Computed values

We ran DFT-PBEsol on neutral V(Sc) (11-fold site) in N2 Sc4 Se3 (space group C2/m) (27-atom cell) (remark: doubtful) and found that its M_tot per cell is 0.915 μ_B.
We ran hybrid DFT (HSE06) on Ag6 Co3 Cu6 Ru1 (space group Pm) and found that its mean density of states in a window of roughly ±0.4 eV centred on E_F is 0.289 states/eV per atom, its spin polarisation in the vicinity of the Fermi level is -18.53 % and its max. atomic spin moment m_s is 2.304 μ_B.
We ran TM on Mg2 Sr1 Zn2 (space group I4/mmm) and found that its calculated electronic band gap is 0.00 eV.
When PdPt2NiS8 (space group C2/m) is calculated with r2SCAN+D3(BJ), the formation energy per atom is -0.41 eV/atom.
We ran DFT-PBEsol on Al2 Ge1 Te1 (space group I4̄2d) (remark: doubtful) and found that its static k value is 14.2.
We ran PET-MAD-S 1.6 (machine-learned potential) on Ag2 Au1 N1 Te4 (space group P4̄2₁m) (remark: doubtful: it relaxed to a cell whose proportions differ from the given one's by over 8%) and found that its atomic volume is 27.1 A^3/atom.
When neutral V(O) (site 2 of 2) in Lu1 O8 Si2 Ta1 (space group I4̄m2) (36-atom cell) is calculated with hybrid DFT (HSE06), the calculated maximum bandgap in the neighbourhood of the Fermi energy is 2.724 eV and the calculated energy gap between occupied and unoccupied states is 2.724 eV.
When Br4 Ge1 Sr1 (space group C2) is calculated with r2SCAN+rVV10, the calculated maximum bandgap in the neighbourhood of the Fermi energy is 3.260 eV and the calculated energy gap between occupied and unoccupied states is 3.260 eV.
When the (11-20) surface of Co3Ni2Ag (space group P-6m2) (6.4 Å film) is calculated with PET-OMat-S (machine-learned potential), the γ_surf is 1.82 J/m².
We ran hybrid DFT (HSE06) on the (100) facet of Nb1 Ni2 Pt6 (space group C2/m) (22.0 Å film) and found that its vacuum work function is 5.08 eV.
We ran DFT-PBEsol on neutral V(Ir) (site 2 of 3) in Ir3 Ru3 W2 (space group Pm) (32-atom cell, from the pure elements) and found that its E_form is 3.79 eV.
When Sb(Fe) in L10 NiFe (1 in 16) is calculated with DFT-PBEsol, the ΔE_sub is 0.18 eV.
We ran hybrid DFT (HSE06) on the (010) facet of As1 In2 Pd3 (space group Cmc2₁) (10.2 Å film) (remark: doubtful: it includes the strain energy of another functional's geometry) and found that its γ_surf is 0.95 J/m².
We ran DFT-PBEsol on Al2 Ga2 In1 N6 Y1 (space group C2) and found that its aggregate compressional wave velocity V_P is 6.876 km s⁻¹, its speed of sound (shear waves, polycrystal) is 3.461 km s⁻¹ and its θ_D^el is 496.4 K.
When a neutral Zr vacancy (next to 6 N) in Hf3Zr2C2N3 (space group Cm) (30-atom cell, from the pure elements) is calculated with PET-OMAD-S (machine-learned potential), the E_form is 4.09 eV.
We ran DFT-PBEsol on a neutral O interstitial in Ca2Pt7GaP3 (space group I-4m2) (26-atom cell) and found that its mean density of states in a window of roughly ±0.4 eV centred on E_F is 0.339 states/eV per atom.